According to PET-OMat-S+D3(BJ) (machine-learned potential), Bi4SeS4Te (Cm) has a VRH shear modulus G of 16.96 GPa, a Young's modulus E in the Hill approximation of 42.91 GPa, a maximum zone-centre vibrational frequency of the computational cell of 239.4 cm^-1 and a formation energy referenced to the C2/m phases of Bi4Se5Te and Bi4S5Te of 2.173 meV atom⁻¹. At the PET-OMat-S (machine-learned potential) level, MnCoS2 (P-3m1) shows a VRH shear modulus G of 47.10 GPa, a Young's modulus E in the Hill approximation of 110.6 GPa, a second-order elastic constant C11 of 116.4 GPa, a second-order elastic constant C12 of 23.94 GPa, a second-order elastic constant C13 of 18.34 GPa and a second-order elastic constant C33 of 159.3 GPa. According to SevenNet-0 (machine-learned potential), AgW3 (Fm-3m) (remark: doubtful: the cell is unstable against strain in DFT) has a VRH shear modulus G of 24.24 GPa, a Young's modulus E in the Hill approximation of 70.60 GPa, a Poisson's ratio (Hill) of 0.456, a longitudinal wave speed cL in a polycrystal of 4.261 km s⁻¹, a speed of sound (shear waves, polycrystal) of 1.208 km s⁻¹ and a θD from elastic constants of 161.2 K. At the MACE-MPA-0 (machine-learned potential) level, Sc3Hf3FeTe2 (Amm2) shows a VRH shear modulus G of 36.58 GPa, a Young's modulus E in the Hill approximation of 94.61 GPa, a maximum zone-centre vibrational frequency of the computational cell of 188.9 cm^-1, a Poisson's ratio (Hill) of 0.293, a longitudinal wave speed cL in a polycrystal of 3.849 km s⁻¹ and a speed of sound (shear waves, polycrystal) of 2.082 km s⁻¹. At the PET-OMAD-S (machine-learned potential) level, Ti2WSi3Ge3 (C2) shows a VRH shear modulus G of 108.4 GPa, a Young's modulus E in the Hill approximation of 262.5 GPa, a maximum zone-centre vibrational frequency of the computational cell of 352.3 cm^-1, a formation energy referenced to the C222 phases of Ti2WGe6 and Ti2WSi6 of 21.36 meV atom⁻¹, a Poisson's ratio (Hill) of 0.211 and a longitudinal wave speed cL in a polycrystal of 6.295 km s⁻¹. At the r2SCAN level, Sc3InAlGaN6 (Cm) shows a VRH shear modulus G of 130.9 GPa, a Young's modulus E in the Hill approximation of 326.3 GPa, a maximum zone-centre vibrational frequency of the computational cell of 699.6 cm^-1, a formation energy referenced to the Cm phases of Sc3InAl2N6 and Sc3InGa2N6 of 1.656 meV atom⁻¹, a Poisson's ratio (Hill) of 0.247 and a longitudinal wave speed cL in a polycrystal of 8.387 km s⁻¹. At the EAM (force field) level, Pt2NiCu9 (P4/mmm) shows a VRH shear modulus G of 56.56 GPa, a Young's modulus E in the Hill approximation of 150.9 GPa, a second-order elastic constant C11 of 190.7 GPa, a second-order elastic constant C12 of 133.6 GPa, a second-order elastic constant C13 of 132.0 GPa and a second-order elastic constant C33 of 190.1 GPa. According to GFN1-xTB (tight binding), WMoS2Se2 (Pm) (remark: doubtful: it relaxed to a cell whose proportions differ from the given one's by over 8%) has a VRH shear modulus G of 31.10 GPa, a Young's modulus E in the Hill approximation of 78.26 GPa and a Poisson's ratio (Hill) of 0.258. According to MACE-MPA-0 (machine-learned potential), Ni4FePt3 (I4/mmm) has a VRH shear modulus G of 89.37 GPa, a Young's modulus E in the Hill approximation of 236.6 GPa, a maximum zone-centre vibrational frequency of the computational cell of 247.8 cm^-1, a formation energy referenced to the P4/mmm phases of NiFe and NiPt of -30.73 meV atom⁻¹, a Poisson's ratio (Hill) of 0.324 and a longitudinal wave speed cL in a polycrystal of 4.968 km s⁻¹. At the PET-OMAD-S (machine-learned potential) level, AuCu2Sn3 (C2/m) shows a VRH shear modulus G of 30.19 GPa and a Young's modulus E in the Hill approximation of 81.04 GPa. According to rigid-ion Morse (force field), BaSrCa2Ti4O12 (I4/mmm) has a VRH shear modulus G of 94.66 GPa, a Young's modulus E in the Hill approximation of 239.6 GPa and a maximum zone-centre vibrational frequency of the computational cell of 871.6 cm^-1. According to PET-OMAD-S (machine-learned potential), SrCdZnAs2 (P3m1) has a VRH shear modulus G of 28.30 GPa, a Young's modulus E in the Hill approximation of 72.34 GPa, a second-order elastic constant C11 of 102.8 GPa, a second-order elastic constant C12 of 34.22 GPa, a second-order elastic constant C13 of 32.33 GPa and a second-order elastic constant C33 of 87.41 GPa. According to Stillinger-Weber (force field), CdHgZnTe3 (Imm2) has a VRH shear modulus G of 17.78 GPa, a Young's modulus E in the Hill approximation of 47.22 GPa, a Poisson's ratio (Hill) of 0.328, a longitudinal wave speed cL in a polycrystal of 3.244 km s⁻¹, a speed of sound (shear waves, polycrystal) of 1.641 km s⁻¹ and a θD from elastic constants of 172.7 K. According to PET-OMat-S (machine-learned potential), RhCo (P-6m2) has a VRH shear modulus G of 107.5 GPa, a Young's modulus E in the Hill approximation of 256.8 GPa, a second-order elastic constant C11 of 298.4 GPa, a second-order elastic constant C12 of 63.00 GPa, a second-order elastic constant C13 of 56.06 GPa and a second-order elastic constant C33 of 312.1 GPa. At the PBEsol level, SnGeSi6 (Cm) shows a VRH shear modulus G of 52.83 GPa, a Young's modulus E in the Hill approximation of 130.4 GPa, a formation energy referenced to the C2/m phases of GeSi3 and SnSi3 of 2.867 meV atom⁻¹, a Poisson's ratio (Hill) of 0.234, an empirical-model Hv of 7.978 GPa and a longitudinal wave speed cL in a polycrystal of 6.670 km s⁻¹. According to PET-MAD-S 1.6+D3(BJ) (machine-learned potential), Bi2Sb2SeS3Te2 (Pm) has a VRH shear modulus G of 17.95 GPa, a Young's modulus E in the Hill approximation of 45.96 GPa, a maximum zone-centre vibrational frequency of the computational cell of 250.9 cm^-1, a formation energy referenced to the P2/m phases of BiSbSe2Te and BiSbS2Te of -0.471 meV atom⁻¹ and a Poisson's ratio (Hill) of 0.280.